Within ωB97M-V//ωB97X-D3(BJ), gaseous WCl5(py) (name: pentachloro(pyridine)tungsten) is found to have a W 5d weight in the excess-electron MO of the relaxed anion of 66 %, a Cl 3p weight in the excess-electron MO of the relaxed anion of 26 %, a C 2p weight in the excess-electron MO of the relaxed anion of 5 % and a r_rms (added-electron orbital, anion at its optimized geometry) of 1.9 Å.